ScAl$_{2}$BiO$_{6}$ in #146
functional: PBEsol0
calculated lowest direct band-gap energy E$_{dir}$: 4.791 eV

CuAu-ordered Al$_{0.5}$Ga$_{0.5}$As in #115
functional: DFT (LDA)
lattice constant a: 3.971 Å
c-axis length: 5.608 Å
volumetric mass density: 4.629 g/cc
average nearest-neighbor distance ⟨d$_{NN}$⟩: 2.431 Å
shortest center-to-vertex distance in the As coordination polyhedron: 2.430 Å
distance from As to its farthest first-shell neighbor: 2.431 Å

In$_{6}$N$_{5}$P in #156, biaxial ε$_{∥}$ = +1.6%, (0001) plane
functional: DFT (r2SCAN)
lattice constant a: 3.691 Å
c-axis length: 17.69 Å
volumetric mass density: 6.284 g/cc
average nearest-neighbor distance ⟨d$_{NN}$⟩: 2.203 Å
shortest center-to-vertex distance in the P coordination polyhedron: 2.445 Å
distance from P to its farthest first-shell neighbor: 2.580 Å

GeSiO4 in C2
functional: DFT (PBE)
shortest center-to-vertex distance in the Si coordination polyhedron: 1.645 Å
distance from Si to its farthest first-shell neighbor: 1.648 Å

Ge$_{2}$SnTiO$_{6}$ in #123
functional: DFT (PBE)
remark: doubtful
directionally averaged hole effective mass (harmonic mean): 1.455 m_0

Cs$_{2}$Se$_{3}$ in #36
functional: HSE06@PBE
calculated lowest direct band-gap energy E$_{dir}$: 1.658 eV

Fe$_{2}$RhNi$_{5}$ in #47
functional: DFT (PBE)
enthalpy of formation: -0.08 eV per atom

ZnCuIn$_{4}$O$_{8}$ in #216
functional: MACE-MPA-0 (machine-learned potential)
average volume per atom: 13.2 Å3/atom

Ge4SSe3 in Pm, -1.5% uniaxial strain along [010]
functional: rev-vdW-DF2
strain energy E$_{s}$: 0.876 meV per atom
uniaxial stress (+ tensile, − compressive): -0.844 GPa

V3Co in Pm-3n
functional: revTPSS
remark: doubtful
density of states N(E) averaged over approximately E$_{F}$ ± 0.2 eV: 0.722 states/eV per atom

NbMoN2 in Cm, +2% biaxial strain in the (001) plane
functional: DFT (PBEsol)
distance from Nb to its farthest first-shell neighbor: 2.249 Å
strain perpendicular to the (001) plane: -1.263 %

Mg$_{2}$CdZnO$_{4}$ in #99, -0.8% [110] uniaxial strain
functional: PW91
average volume per atom: 11.0 Å3/atom

Al$_{3}$B$_{5}$As$_{8}$ in #6
functional: DFT (r2SCAN)
density of states N(E) averaged over approximately E$_{F}$ ± 0.4 eV: 0.215 states/eV per atom

TaHfW$_{2}$N$_{4}$ in #25, ordering with Pmm2 symmetry, 44% of pairs unlike
functional: PET-MAD-S 1.6 (machine-learned potential)
average volume per atom: 10.6 Å3/atom

Ca3AsTaO7 in I4mm
functional: PBE+D3(BJ)
lattice constant a: 3.990 Å
c-axis length: 20.60 Å
volumetric mass density: 4.941 g/cc
average nearest-neighbor distance ⟨d$_{NN}$⟩: 2.047 Å

InScO$_{3}$ in #194
functional: PET-OMat-S (machine-learned potential)
lowest zone-center optical phonon frequency (negative if imaginary): 68.76 cm^-1

SiSSe, two-dimensional (2D) nanosheet
functional: GLLB-SC
calculated lowest direct band-gap energy E$_{dir}$: 2.236 eV

InBNAs in #156
functional: MACE-MPA-0 (machine-learned potential)
polycrystalline shear modulus in the Voigt-Reuss-Hill approximation: 26.26 GPa
aggregate Young's modulus Y (VRH): 70.37 GPa
single-crystal elastic constant C11: 111.5 GPa
single-crystal elastic constant C12: 37.72 GPa
single-crystal elastic constant C13: 55.55 GPa
single-crystal elastic constant C33: 153.6 GPa

Ag3Co3Sn2 in Pm
functional: PET-OMat-S (machine-learned potential)
enthalpy of formation: 0.24 eV per atom

ordered Cd$_{0.375}$Mg$_{0.625}$ in #25
functional: DFT (PBEsol)
average volume per atom: 21.3 Å3/atom

NaFeCrO4 in P4322
functional: PBE+U
magnetic moment: 0.43 Bohr magnetons per atom

Ga$_{3}$Se$_{2}$S in #8
functional: PET-OMat-S+D3(BJ) (machine-learned potential)
enthalpy of formation: -0.61 eV per atom

ZrHf2Nb in Pmm2
functional: DFT (PBE)
remark: without LO-TO splitting
highest phonon wavenumber at q = 0 (without LO–TO splitting): 147 cm^-1

Pb2RuSnO6 in P4/mmm, #123
functional: DFT (PBE)
remark: doubtful
degree of spin polarisation around E$_{F}$: -7.60 %
largest local magnetic moment (spin contribution): 1.054 Bohr magnetons

BaPI in Cc, +2.4% biaxial strain in the (010) plane
functional: DFT (PBE)
lowest zone-center optical phonon frequency (negative if imaginary): 21.65 cm^-1

Cs2LiAsBr6 in P4/mmm
functional: revPBE+D3(BJ)
average volume per atom: 32.3 Å3/atom

ordered Ge$_{0.25}$Si$_{0.75}$O$_{2}$ in #5, biaxial ε$_{∥}$ = -0.75%, (001) plane
functional: SevenNet-0+D3(BJ) (machine-learned potential)
average volume per atom: 13.8 Å3/atom

tetragonal ZnV$_{2}$O$_{4}$
functional: PET-OMat-S (machine-learned potential)
remark: doubtful
polycrystalline shear modulus in the Voigt-Reuss-Hill approximation: 58.19 GPa
aggregate Young's modulus Y (VRH): 156.2 GPa
Poisson's ratio (Voigt–Reuss–Hill average): 0.342
polycrystalline P-wave velocity: 7.054 km s⁻¹
v$_{t}$ (polycrystal): 3.454 km s⁻¹
θ$_{D}$ from the mean sound velocity: 515.5 K

Ti$_{4}$In$_{2}$CO in #164, -1.5% (0001) biaxial strain, out-of-plane dimension fixed
functional: MACE-MPA-0 (machine-learned potential)
strain energy E$_{s}$: 6.756 meV per atom
average in-plane normal stress (+ tensile, − compressive): -4.975 GPa

ordered Cd$_{0.5}$Zn$_{0.5}$S in #156, uniaxial ε_[11-20] = +3%, ε$_{⊥}$ = 0
functional: PW91
conduction-band effective mass: 0.14 m_0

Mg$_{3}$Co$_{5}$O$_{8}$ in #6
functional: DFT (PBEsol)
remark: not the ground state
average volume per atom: 11.1 Å3/atom

Cd2MnO4 in Fmmm, on the lattice of Pb2MnO4
functional: DFT (PBE)
magnetic moment: 0.00 Bohr magnetons per atom